Simulation summary

crystal & symmetry & system & functional & remark & isotropic ¹³⁷Ba hyperfine coupling a [MHz] & anisotropic ¹³⁷Ba hyperfine parameter b (A∥ = a + 2b) [MHz] \\
\hline
monoclinic HfO$_{2}$ & P2$_{1}$/c & complex formed by a barium substitutional on hafnium and interstitial copper (Ba$_\text{Hf}$–Cu$_\text{i}$), charge 0, spin 1/2, about C1 symmetry, nucleus: Ba with 7 O at 2.35 to 2.62 Å, part of the defect, 3.13 Å from the atom with the most spin & PBEsol on HSE06 geometries & the isotropic part lacks core polarization & -3.58 & 0.51 \\